First-principles data

compound, case, method, remark, result
gaseous TePh2, name: diphenyltellurium, B2GP-PLYP-D3(BJ)//ωB97X-D3(BJ), not checked against measurements; the ion is at best metastable, adiabatic electron affinity -0.04 eV; anion vertical electron detachment energy (VEDE) 1.34 eV
gaseous SbMe(OiPr), name: isopropoxo(methyl)antimony, ωB97M-V//ωB97X-D3(BJ), not checked against measurements, adiabatic electron affinity 1.03 eV
gaseous CrO2(OH), name: hydroxodioxochromium, B2GP-PLYP-D3(BJ)//ωB97X-D3(BJ), "not checked against measurements; the double hybrid and the other functionals disagree; spin-contaminated; this method's vertical and adiabatic electronic energies are in an impossible order, so at least one is poor", adiabatic electron affinity 3.88 eV
gaseous Co(CO)2(NO)(NCMe), name: (acetonitrile)dicarbonyl(nitrosyl)cobalt, ωB97M-V//ωB97X-D3(BJ), not checked against measurements; spin-contaminated; the ion may have a lower form, "electron affinity (adiabatic, anion in loosely held pieces) 1.13 eV"
gaseous CoCp(PH3), name: (cyclopentadienyl)(phosphine)cobalt, CCSD(T)//ωB97X-D3(BJ), not checked against measurements; spin-contaminated, adiabatic electron affinity -0.17 eV; anion vertical electron detachment energy (VEDE) 0.20 eV
gaseous Cr(CO)4(CNMe), name: tetracarbonyl(methyl isocyanide)chromium, PBE0-D3(BJ)//ωB97X-D3(BJ), not checked against measurements, adiabatic electron affinity 1.68 eV; anion vertical electron detachment energy (VEDE) 2.21 eV
gaseous BCl3(PMe3), name: trichloro(trimethylphosphine)boron, CCSD(T)//ωB97X-D3(BJ), not checked against measurements; the ion is at best metastable; a dipole-bound anion wouldn't show in this basis, "electron affinity (adiabatic, anion in loosely held pieces) -0.50 eV"
gaseous V(OMe)3, name: trimethoxovanadium, CCSD(T)//ωB97X-D3(BJ), not checked against measurements, adiabatic electron affinity 0.65 eV; anion vertical electron detachment energy (VEDE) 1.60 eV
gaseous Rh(NMe2)2, name: bis(dimethylamido)rhodium, CCSD(T)//ωB97X-D3(BJ), "not checked against measurements; a ground state's spin is unsure; this method's vertical and adiabatic electronic energies are in an impossible order, so at least one is poor", adiabatic electron affinity 1.13 eV
gaseous Hf(OMe)2(OSiMe3), name: dimethoxo(trimethylsiloxo)hafnium, ωB97M-V//ωB97X-D3(BJ), not checked against measurements, adiabatic electron affinity 0.46 eV
gaseous WO, name: tungsten monoxide, PBE0-D3(BJ)//ωB97X-D3(BJ), "includes a large, rough spin-orbit shift; a ground state's spin is unsure", adiabatic electron affinity 1.05 eV
gaseous AsMe2(OiPr), name: isopropoxydimethylarsine, r2SCAN-D4//ωB97X-D3(BJ), not checked against measurements; the ion is at best metastable, adiabatic electron affinity -0.43 eV; anion vertical electron detachment energy (VEDE) 0.97 eV